DFT results

Crystal; Case; Functional; Remark; Segregation energy from a substitutional site in bulk NiAl (negative if bound) [eV]
P substituting for Al at the Σ5 (210)[001] symmetric tilt grain boundary in CsCl-type NiAl; substituting on the most open Al site, one solute atom per 0.73 nm²; r²SCAN; not checked against measurements; -1.06